Crystal	Symmetry	Theory	Result
Hf2N4TiVZr4	Imm2	MACE-MPA-0 (machine-learned potential)	average volume per atom 14.9 Å3/atom
CdMg4S6Zn	C2/m	DFT-r2SCAN	static k value 26.2